DFT (PBEsol) gives Ba₂ZrS₂Te₂ (#139) (under uniaxial strain of -1.5% in the [001] direction) a cell volume per atom of 30.1 Å3/atom.
r2SCAN meta-GGA gives PdZrF6 (R-3) (at 6 GPa) a reflectivity at 589 nm of 4.083 %, a refractive index at 589 nm of 1.506, an imaginary refractive index (589 nm) of 0.015, a refractive index at 193 nm of 1.326 and an imaginary refractive index (193 nm) of 0.275.
DD-r2SCANH predicts that KAlO2 (Pbca) (+0.8% biaxial strain in the (001) plane) has a computed min. direct gap of 8.136 eV.
r2SCAN meta-GGA predicts that Cd₃Hg₂ZnTe₆ (#156) (ε_biax = +2.4% in the (0001) plane) has a computed band gap E_g of 0.34 eV.
DFT (PBEsol) predicts that Ag₃AsS₄ (#31) (sheared by +6.75% between the [100] and [010] axes) has an electron effective mass m* of 0.08 m0.
PBEsol+DMFT predicts that CrPt₂Cd (#123) (under uniaxial strain of +2.4% in the [110] direction) has a maximum long-time d-shell magnetic moment in the paramagnetic phase of 3.549 μB and a largest instantaneous d-electron local moment of 3.780 μB.
r2SCAN+D3(BJ) predicts that C6H6N2O2Te (P-1) has a cell volume per atom of 11.4 Å3/atom.
BEEF-vdW gives Cs₂KCrBrCl₅ (#107) a highest spin magnetic moment among all atomic sites of 2.927 μB.
rev-vdW-DF2 gives ZrS₂ (#166) a shear modulus (VRH average) of 17.79 GPa, an isotropic Young's modulus in the Voigt–Reuss–Hill (VRH) scheme of 45.82 GPa, a C11 of 131.4 GPa, a C12 of 27.14 GPa and a C13 of 10.40 GPa.
r2SCAN+rVV10 gives PdAuAl₂ (#12) a density of electronic states g(E) within roughly 0.4 eV on either side of the Fermi level of 0.309 states/eV per atom.
SCAN+rVV10 gives YIn₂AlSb₄ (#139) a density of electronic states g(E) within roughly 0.2 eV on either side of the Fermi level of 0.496 states/eV per atom.
MS1 predicts that Ru₂Ir₉Co (#123) (remark: doubtful) has a magnetization M of 0.14 Bohr magnetons per atom.